Simulation summary

When theta-copper dialuminide is calculated with rev-vdW-DF2 (remark: not checked against measurements), the harmonic free energy of formation at 200 °C is -0.165 eV/atom, the harmonic free energy of formation at 300 °C is -0.164 eV/atom and the harmonic free energy of formation at 400 °C is -0.164 eV/atom. We ran LAK on r2SCAN geometries on an O atom (bonded to 1 Ga and 3 Zn; 3.99 Å from the defect) at an O vacancy (charge 0; the missing O was bonded to 1 In and 2 Ga; nearest metals Ga at 1.4 Å, In at 1.7 Å, Ga at 2.9 Å, Zn at 3.3 Å and Ga at 3.4 Å) in amorphous oxide with a metal composition of In:Ga:Zn = 1:2:1 (remark: such values missed their lab check; a learned potential made the glass) and found that its quadrupole coupling C_Q of ¹⁷O is -3.61 MHz. We ran PBEsol on ZrO2 in the tetragonal P42/nmc structure with Ca replacing 3.12% of the cations, charge-balanced by vacancies on 1.56% of the O sites (epitaxial constraint: polar phase (111), biaxial strain 0%, orientation of lowest energy for this phase, 1 SQS, Zr31CaO63) (remark: the same calculation in r2SCAN+rVV10 missed its lab check) and found that its energy relative to the polar Pca21 film is 14.7 meV per formula unit. When Nb incorporated on the Si sublattice in sinoite (disilicon dinitride oxide) is calculated with DD-RSH-CAM, the distance from the Nb atom to its nearest neighbour, O (charge -2) is 1.83 Å, the displacement of the Nb atom from the lattice site (charge -2) is 0.66 Å, the distance from the Nb atom to its nearest neighbour, O (charge -3) is 1.75 Å and the displacement of the Nb atom from the lattice site (charge -3) is 0.84 Å. When the loss of NH2 from MoCl2(NH2) to give MoCl2 in the gas phase is calculated with ωB97M-V//ωB97X-D3(BJ) (remark: not checked against measurements), the bond dissociation energy at 0 K is 3.63 eV. We ran r2SCAN ΔSCF on HSE06 geometries on an O atom (bonded to 4 Al at 1.85 to 1.91 Å; 4.5 Å from the defect's centre; 3.5 Å into the amorphous Al2O3 from the interface) at an O vacancy (charge +2; 5.2 Å into the amorphous Al2O3 from the interface) in a stack of amorphous ZrO2 on amorphous Al2O3 (remark: atoms' shifts narrowly missed their lab check; one small model of the interface; includes a wider rearrangement of the stack) and found that its core-level O 1s binding-energy shift (relative to the same atom without the defect) is 1.92 eV. When polar o-HfO2 co-doped on the cation sublattice with Lu (12.5%) and Ta (12.5%) (stress-free, single Hf24Lu4Ta4O64 special quasirandom structure, collective polarization reversal through the Pbcm intermediate with oxygen crossing the cation planes) is calculated with r2SCAN (remark: not checked against measurements), the switching barrier is 169.0 meV per formula unit, the energy of the reversed state relative to the start, with the dopants left in place is 0.0 meV per formula unit and the spontaneous polarization (half the charge switched along c) is 69.2 μC/cm². When the reaction SiH2Cl2* → SiH2Cl* + Cl* on Co/Si-terminated CoSi(100) precovered with 8.5 Cl per nm² (supercell area of 1.17 nm²) is calculated with harmonic transition-state theory on RPBE//rev-vdW-DF2 (remark: the surface itself rearranges; the layer rearranges into a higher form than its reference, and a lower one may exist), the log10 of the backward rate constant in s⁻¹ (300 °C, per site at unit coverages) is 2.3. When the reaction nPrCOOH → C4H7O2* + H* (by O-H scission, opening one of the surface's Si-O bonds; nPrCOOH = butanoic acid) on methyl-terminated amorphous SiO2 with residual OH (2.8 Si-CH3 and 1.4 OH per nm²), a model of SiOCH (surface cell area 1.45 nm²) is calculated with r2SCAN+rVV10 (remark: one patch of a glass that a learned potential made; the slab may have a lower form), the length of the new H-O bond in the product is 0.96 Å and the length of the new O-Si bond in the product is 1.64 Å. When the reaction La* + N2H4(g) → La(N2H4)* at a top La atom (originally bonded to 9 F) on (0001) surface of LaF3 (1.33 nm² supercell) is calculated with rev-vdW-DF2//r2SCAN+rVV10 (remark: not checked against measurements), the reaction energy of the ligand's uptake is -0.98 eV. We ran rev-vdW-DF2 with HSE06 band edges on vanadium incorporated on the In sublattice in indium gallium zinc oxide in R3m, rhombohedral (chemical potentials referenced to the elemental phases) (remark: not checked against measurements) and found that its formation energy with Fermi level in mid gap is -2.55 eV and its most stable charge with Fermi level in mid gap is 2 e. We ran RPBE on interstitial F at the coincidence interface of tetragonal MoSi2(110) with Ta-terminated WC-type TaN(0001) (one solute atom per 0.71 nm², matched at 4:9 surface cells, rotated by 0.1°, TaN strained by 2.8% and 2.5%) (remark: the same calculation in r2SCAN missed its lab check; an idealized interface, with no sites tried inside the TaN; the conductor would break within itself first) and found that its Rice-Wang change in the work of separation per solute atom (negative if embrittling) (solute on the TaN fracture surface) is -3.69 eV. We ran r2SCAN+rVV10 on one CH4 molecule in SiBCN (amorphous, 8 at% H, model formula Si28B24N54C8H10) (static geometry at the minimum-energy site of one simulation cell, centre 3.06 Å from the closest atom of the guest-free glass, closest contact H···B = 2.61 Å) (remark: the glass is a bond-switching model; bonds of the glass change; for the intact gas, which may also react with the glass; counted from a lower form of the glass) and found that its harmonic wavenumber of the guest with the glass held still (highest mode) is 3160 cm-1, its harmonic wavenumber of the guest with the glass held still (2nd highest mode) is 3130 cm-1, its harmonic wavenumber of the guest with the glass held still (3rd highest mode) is 3110 cm-1, its harmonic wavenumber of the guest with the glass held still (4th highest mode) is 3010 cm-1, its harmonic wavenumber of the guest with the glass held still (5th highest mode) is 1520 cm-1 and its harmonic wavenumber of the guest with the glass held still (6th highest mode) is 1520 cm-1. We ran RPBE//rev-vdW-DF2 on loss of one F atom from adsorbed Al(CH3)2ClF to the surface, forming Al(CH3)2Cl* and F*, on Al-terminated RuAl(100) (remark: this method puts whole depositions too far uphill) and found that its reaction energy (each species adsorbed separately) is 0.37 eV. We ran r2SCAN+rVV10 on a freestanding anatase-phase (I41/amd) TiO2 nanosheet with (112) faces and 6 cation layers (with 3 adsorbed HF per face in a 29 Å² surface unit cell) (remark: not checked against measurements) and found that its surface stress along the cell's 5.34 Å edge (positive if tensile) is -0.70 N/m, its surface stress perpendicular to the cell's 5.34 Å edge (positive if tensile) is 0.74 N/m and its magnitude of the shear surface stress along the cell's 5.34 Å edge is 0.00 N/m. We ran r2SCAN+rVV10 on a shorted capacitor of tetragonal (P4mm) PbTiO3 (001) between Al(001) electrodes (17 cation planes thick, ending in TiO2, fcc Al strained to fit the film, abrupt single-domain model, planes counted from the interface that the polarization points away from) (remark: not checked against measurements) and found that its out-of-plane polar cation-anion offset in cation plane 13 is 0.29 Å, its out-of-plane polar cation-anion offset in cation plane 14 is 0.35 Å, its out-of-plane polar cation-anion offset in cation plane 15 is 0.23 Å, its out-of-plane polar cation-anion offset in cation plane 16 is 0.29 Å and its out-of-plane polar cation-anion offset in cation plane 17 is 0.07 Å.